ordered BaSe0.5S1.5 [P1, no. 1] was studied in GGA-PBE, where its low-frequency dielectric constant equals 11.4.